First-principles data

| Compound | Space group | Case | experimental value | Theory | Result |
|---|---|---|---|---|---|
| Co3Ga2Ge | Cmmm | (100) surface, no spin | - | r²SCAN | surface energy 1.09 J/m² |
| ScTiN<sub>2</sub> | I4<sub>1</sub>/amd | - | - | r²SCAN | net moment 0.00 μB per atom |
| B2S2O9 | C2 | - | - | r2SCAN+rVV10 | energy of formation -1.77 eV per atom |
| Ir<sub>2</sub>ZnSi | P4/mmm | - | - | r²SCAN | calculated band gap 0.00 eV |
| AuPN<sub>2</sub> | Fdd2 | - | - | r²SCAN | volume 11.3 Å³ per atom |
| Bi<sub>16</sub>HfO<sub>19</sub>(SO<sub>3</sub>)<sub>7</sub> | P1 | - | - | HSE | energy of formation -1.27 eV per atom |
| RuIn<sub>15</sub>Sb<sub>8</sub>P<sub>8</sub> | C2 | - | - | r2SCAN+rVV10 | energy of formation -0.20 eV per atom |
| HoZrSb | I4/mmm | - | - | r2SCAN+rVV10 | density 8.47 g/cm³; energy above competing phases -17 meV/atom; states at Fermi level 0.93 per eV per atom |
| Mn<sub>5</sub>O<sub>8</sub> | C2/m | - | density = 4.85 g/cm³ (monoclinic, 293 K) | r2SCAN+U | density 4.89 g/cm³; energy above competing phases 0 meV/atom |
| Mg<sub>3</sub>TeO<sub>6</sub> | R-3 | - | - | r²SCAN | volume 11.0 Å³ per atom |
| AlB2-type TiB2 | P6/mmm | dilute Cu solute | - | r²SCAN | heat of solution of Cu 1.92 eV; heat of solution of Cu at saturation 1.92 eV; change of volume by one atom of Cu 0.4 Å³; excess of the heat at saturation over that from the element 0.00 eV |
| W<sub>31</sub>Ga | Fm-3m | - | - | r²SCAN | net moment 0.00 μB per atom |
| Mg<sub>3</sub>ZnTe<sub>4</sub> | P-43m | sodium on the magnesium site | - | r2SCAN+rVV10, against HSE06's band edges | defect's acceptor level, above the valence-band top 0.65 eV; defect's deepest level, from the nearer band edge 0.65 eV |
| zircon LuVO<sub>4</sub> | - | - | - | HSE | least vertical distance from the electrons' band to the next, near its edge, in HSE06, up to 5 eV 0.60 eV |
| ScTi<sub>2</sub>N<sub>3</sub> | Immm | - | - | r²SCAN | net moment 0.00 μB per atom |
| Mo<sub>3</sub>Ni<sub>3</sub>C | Fd-3m | - | - | r²SCAN | density 9.53 g/cm³; energy above competing phases 45 meV/atom; cohesive energy 5.54 eV/atom; states at Fermi level 1.10 per eV per atom |